First-principles data

ZrNa2TeSe2 in C2/m, monoclinic was studied in r²SCAN+rVV10, where its average Bader volume of Na equals 9.6 Å³, its average Bader volume of Zr equals 14.1 Å³, its average Bader volume of Te equals 45.7 Å³ and its average Bader volume of Se equals 37.9 Å³.
Within r²SCAN+rVV10, Nb3OBr7 in P3m1, trigonal is found to have an effective mass of electrons of 5.50 m0.
Within DFT (r2SCAN), RhLa2Si2 in C2/m, monoclinic is found to have an E_f of -0.90 eV/atom.
Cu3PtPd4 in Immm, orthorhombic was studied in DFT (r2SCAN), where its reflectance at 450 nm equals 58 %, its reflectance at 550 nm equals 65 %, its reflectance at 633 nm equals 69 % and its reflectance at 650 nm equals 69 %.